{"formula": "BaYAgSSe2", "sg": "#63", "case": "phosphorus at the selenium position, on 1 of 12 sublattice sites", "xc": "HSE06", "remark": "doubtful: a missing or small moment may come from starting with too little spin, or none", "calculated widest gap in the density of states around EF [eV]": 1.931, "calculated energy of the lowest unoccupied state relative to the highest occupied state [eV]": 0.000}
{"formula": "chalcopyrite zinc silicon diphosphide", "sg": "#122", "xc": "DD-r2SCANH", "calculated widest gap in the density of states around EF [eV]": 2.099, "calculated energy of the lowest unoccupied state relative to the highest occupied state [eV]": 2.099, "measured": "band gap = 2.07 eV (chalcopyrite, 298 K, pseudodirect, possibly indirect)"}
{"formula": "LiNbO2", "sg": "P63/mmc", "case": "Ir substituting for Li, 5.56% Ir", "xc": "GGA-PBEsol", "calculated widest gap in the density of states around EF [eV]": 0.750, "calculated energy of the lowest unoccupied state relative to the highest occupied state [eV]": 0.750}
{"formula": "BaCu2S2", "sg": "I4/mmm", "case": "La substituting for Ba, 1 in 5", "xc": "LDA", "remark": "doubtful", "calculated widest gap in the density of states around EF [eV]": 0.238, "measured": "undoped BaCu2S2 (α, Pnma): band gap = 2.3 eV"}
{"formula": "magnesium ditelluride", "sg": "#58", "case": "beryllium at the magnesium position, on 1 of 16 sublattice sites", "xc": "HSE06", "calculated widest gap in the density of states around EF [eV]": 1.395, "calculated energy of the lowest unoccupied state relative to the highest occupied state [eV]": 1.395}
{"formula": "Cu4MnSi2S7", "sg": "#1", "xc": "HSE06", "calculated widest gap in the density of states around EF [eV]": 2.562, "calculated energy of the lowest unoccupied state relative to the highest occupied state [eV]": 2.562, "maximum atom-resolved spin moment [μ_B]": 4.462}
{"formula": "CsMnF4", "sg": "#85", "xc": "TM", "calculated widest gap in the density of states around EF [eV]": 1.234, "calculated energy of the lowest unoccupied state relative to the highest occupied state [eV]": 1.234}
{"formula": "Ga5Al2As4Sb3", "sg": "#8", "xc": "HSE06", "calculated widest gap in the density of states around EF [eV]": 0.276, "calculated energy of the lowest unoccupied state relative to the highest occupied state [eV]": 0.276}